Simulation summary

1. BaAlCuS₃ (space group Cmcm, #63): PBEsol effective mass of electrons 0.30 m0
2. cubic potassium hexabromostannate: SCAN effective mass of electrons 0.34 m0
3. C₁₄H₆Br₂O₂ (space group P-1, #2): rVV10 effective mass of electrons 3.85 m0
4. SrZrO3 (space group Cmcm), at 5 GPa: PBEsol effective mass of electrons 0.60 m0